SnW₂TaS₈, neutral S monovacancy (next to 2 Sn and 1 W) in a sheet, 36-atom cell by HSE12s → density of electronic states g(E) within roughly 0.4 eV on either side of the Fermi level 0.121 states/eV per atom
La2Pd3Ga4Sn (P-4m2) by PBEsol → density of electronic states g(E) within roughly 0.4 eV on either side of the Fermi level 0.550 states/eV per atom
AlB2-type yttrium diboride, (101̄1) surface plane, 11.4 Å film by LDA → density of electronic states g(E) within roughly 0.2 eV on either side of the Fermi level 0.380 states/eV per atom
Ga5AlP2As4 (P3m1), Ge substituting for P (site 2 of 2), 1 in 8 by r2SCAN+D3(BJ) (remark: doubtful: the moment doesn't fit the electron count, so bands are partly filled on this k-mesh) → net μ_spin per cell 0.556 Bohr magnetons, largest atomic spin magnetic moment 0.083 Bohr magnetons
Rb3NbSeSTe2 (Cm) by HSE06 → arithmetic mean of the Voigt and Reuss shear moduli 5.10 GPa, Young's modulus (Voigt–Reuss–Hill average) 13.44 GPa, enthalpy of mixing ΔH_mix from the Fmm2 end members Rb₃NbSe₂Te₂ and Rb₃NbS₂Te₂ -0.950 meV/atom, Poisson's ratio (Voigt–Reuss–Hill average) 0.316, longitudinal wave speed c_L in a polycrystal 2.275 km/s, transverse wave speed c_T in a polycrystalline solid 1.179 km/s
monoclinic ordered Sr₀.₇₅Ca₀.₂₅HfO₃ (No. 6) by optB86b-vdW → computed maximum gap around the Fermi energy 4.296 eV, computed energy gap between occupied and unoccupied states 4.296 eV
Mn4FeNi5 (P4/mmm), (101) surface, 10.7 Å film by r2SCAN → magnetic moment 2.3 μ_B/atom
CaCu2Al (R3m), (11-20) surface, 8.3 Å film by r2SCAN → electron work function 3.8 eV
Pb2Sn4S3Se3 (P-3m1), (10-10) surface, 10.8 Å film by r2SCAN+rVV10 → electron affinity 4.2 eV
Ca6Pt5Ag (Cmmm) by PET-OMat-S (machine-learned potential) → V/N 22 Å^3/atom
tetragonal AlTa₄Ge (No. 97), (100) surface plane, 6.2 Å film by HSE06 → density of electronic states g(E) within roughly 0.2 eV on either side of the Fermi level 0.836 states/eV per atom
MoTiGe₄, (110) film, about 8 Å thick (on the ordered crystal's own axes), with Al for the outermost Ge by r2SCAN → electron work function 4.2 eV
SrPb2Se3 (Immm) by r2SCAN → K_0 49 GPa
wurtzite-derived cadmium germanium nitride by PET-OMat-S (machine-learned potential) → formation enthalpy 0.0 eV/atom
tetragonal Rh₂TaMg (No. 139), (100) surface plane, 8.4 Å film by vdW-DF3-opt2 (remark: doubtful: it includes the strain energy of another functional's geometry) → E_surf 2.1 J/m2
trigonal AlCoHf (No. 157) by PBEsol → density of electronic states g(E) within roughly 0.4 eV on either side of the Fermi level 0.701 states/eV per atom